D019 Ti3In (space group P63/mmc, hexagonal), (0001) in-plane biaxial strain of -0.5% by LDA -> average DOS within approximately ±0.2 eV of the Fermi level 1.048 states/eV per atom
Cu5Ge (space group R32, rhombohedral), +1.5% uniaxial deformation along [11-20] by PBEsol+D3 -> average DOS within approximately ±0.2 eV of the Fermi level 0.283 states/eV per atom
Zn4HgSeTe4 (space group I4mm, tetragonal) by r2SCAN -> average DOS within approximately ±0.2 eV of the Fermi level 0.235 states/eV per atom
D019 Co3Pt (space group P63/mmc), spins parallel by WC -> average DOS within approximately ±0.2 eV of the Fermi level 0.643 states/eV per atom, spin polarization near E_F -50.77 %, max. atomic spin moment m_s 1.845 Bohr magnetons
In3AuAl3Ge2 (space group P-62m, hexagonal), (10-10) in-plane biaxial strain of +1.2% by MS1 -> average DOS within approximately ±0.2 eV of the Fermi level 0.368 states/eV per atom
SrNbSb2 (space group R-3m, rhombohedral) by optB88-vdW -> average DOS within approximately ±0.2 eV of the Fermi level 0.731 states/eV per atom, mean Fermi velocity ⟨v_F⟩ 2.900 10⁵ m/s
SrAuO2 (space group Cmmm, orthorhombic) by MS2 -> average DOS within approximately ±0.2 eV of the Fermi level 0.065 states/eV per atom
Ti2InAl (space group P4/mmm, tetragonal), (100) in-plane biaxial strain of +0.8% by r²SCAN+SOC -> average DOS within approximately ±0.2 eV of the Fermi level 0.745 states/eV per atom, mean Fermi velocity ⟨v_F⟩ 3.395 10⁵ m/s, strain energy per atom 1.688 meV atom⁻¹, average in-plane normal stress (+ tensile, − compressive) 1.856 GPa
In4AuSb5 (space group R-3m, rhombohedral) by HSE06 (remark: doubtful) -> average DOS within approximately ±0.2 eV of the Fermi level 0.443 states/eV per atom
Sc2Ag2Cu2InSn (space group P-4m2, tetragonal) by LDA -> average DOS within approximately ±0.2 eV of the Fermi level 0.229 states/eV per atom
KLaAs (space group Imm2, orthorhombic), pressure: 4 GPa by PBEsol -> average DOS within approximately ±0.2 eV of the Fermi level 0.597 states/eV per atom
PtAg2CuIn2 (space group P3m1, trigonal) by revTPSS -> average DOS within approximately ±0.2 eV of the Fermi level 0.256 states/eV per atom
Ti2Pt3Rh3 (space group R-3m), on the lattice of Ti2Zn3Rh3 by LDA -> average DOS within approximately ±0.2 eV of the Fermi level 0.567 states/eV per atom
Cd3SbCl3 (space group Pm-3m, cubic), at the lattice parameters of Cd3SbBr3 by WC -> average DOS within approximately ±0.2 eV of the Fermi level 0.131 states/eV per atom
Cu2MoCl6 (space group R3, rhombohedral) by r²SCAN+D3(BJ) -> average DOS within approximately ±0.2 eV of the Fermi level 0.537 states/eV per atom, spin polarization near E_F 99.99 %, max. atomic spin moment m_s 1.998 Bohr magnetons
Ge6SiC (space group P3m1), -3.6% biaxial strain in the (0001) plane, other dimensions held by TPSS -> average DOS within approximately ±0.2 eV of the Fermi level 0.089 states/eV per atom